Computed values

Compound & Symmetry & Functional & ρ × λ (worst axis) [×10⁻¹⁶ Ω m²] \\
\hline
lanthanum zirconium sulfide (LaZrS$_{3}$) & Pnma & r2SCAN & 660 \\